Computed values

- tetragonal BaSr<sub>2</sub>Mg (space group P4/mmm, no. 123): r2SCAN formation energy 0.00 eV per atom
- hexagonal ScZn<sub>2</sub> (space group P6/mmm, no. 191): BEEF-vdW cell volume per atom 17.8 Å³ per atom
- hexagonal Zr<sub>2</sub>GeN (space group P6<sub>3</sub>/mmc, no. 194): r2SCAN formation energy -1.28 eV per atom
- orthorhombic PdAuCuIn (space group Pmmm, no. 47): HSE06 calculated band gap 0.00 eV
- TaSn (space group Cmmm): GAM density of electronic states g(E) within roughly 0.4 eV on either side of the Fermi level 0.554 states/eV per atom
- orthorhombic Cd<sub>3</sub>ZnTe<sub>3</sub>S (space group Pmm2, no. 25), uniaxial [001] strain of +1%: r2SCAN cell volume per atom 30.8 Å³ per atom
- rhombohedral SrCu (space group R-3m, no. 166): optB88-vdW density of electronic states g(E) within roughly 0.2 eV on either side of the Fermi level 0.546 states/eV per atom, ⟨v<sub>F</sub>⟩ 4.960 10⁵ m/s
- trigonal HfTaN (space group P3m1, no. 156): LDA (remark: doubtful: it includes the strain energy of another functional's geometry) formation energy -1.38 eV per atom